compound & symmetry & case & theory & result \\
\hline
PbSnS$_2$ & #38 & neutral V$_\text{S}$ (5-fold site), supercell size: 24 atoms & r²SCAN+rVV10 & mean outward shift of the defect site's first shell of neighbours -0.115 Å; largest shift of a host atom 0.469 Å \\
SnSi$_2$CGe$_2$ & #156 & - & PBEsol+D3(BJ) & theoretical band gap 0.00 eV \\
CuPt-ordered GaAlAs$_2$ & #160 & (11-20)-oriented surface, slab thickness = 8.1 Å & DFT (PBE) & mean distance to the nearest neighbour 2.468 Å; distance between the film's outermost nuclei 6.624 Å; shortest distance between two atoms 2.450 Å \\
Fe$_3$Co & #51 & (100)-oriented surface, slab thickness = 5.9 Å & DFT (PBEsol) & mean distance to the nearest neighbour 2.401 Å; distance between the film's outermost nuclei 3.963 Å; shortest distance between two atoms 2.357 Å \\